Simulation summary

C4H7I2NTe2 (Cc, #9), +3.6% strain applied along the [001] axis by hybrid DFT (HSE06) (remark: doubtful: the result may have an error that comes from the set-up or the analysis) → longest center-to-vertex distance in the I coordination polyhedron 3.674 angstrom
C13H6F3I2N (P2_12_12_1, #19), P = 4 GPa by HSE06+D3 → longest center-to-vertex distance in the I coordination polyhedron 2.077 angstrom, relative volume change -19.76 %
IBr3 (P-1), at 4 GPa by HSE06+D3 → longest center-to-vertex distance in the I coordination polyhedron 2.891 angstrom, relative volume change -24.58 %
HgBrI (Cmc21), at 1 GPa by HSE06+D3 → longest center-to-vertex distance in the I coordination polyhedron 2.633 angstrom, relative volume change -11.49 %
B2Br3I3 (Pm, #6), P = 8 GPa by HSE06+D3 → longest center-to-vertex distance in the I coordination polyhedron 2.085 angstrom, relative volume change -38.32 %
C2I4O2Pt2 (C2/c, #15), P = 4 GPa by r2SCAN+D3(BJ) → longest center-to-vertex distance in the I coordination polyhedron 2.643 angstrom, relative volume change -18.77 %